We ran rev-vdW-DF2 on trigonal Ti3Ta4NbC4 (P3m1) and found that its density of electronic states g(E) within roughly 0.4 eV on either side of the Fermi level is 0.670 states/eV per atom.

When a neutral vacant C site (site 1 of 2) in rhombohedral Ge6C (R3m) (42 atoms/cell) is calculated with hybrid DFT (HSE06), the density of electronic states g(E) within roughly 0.4 eV on either side of the Fermi level is 0.113 states/eV per atom.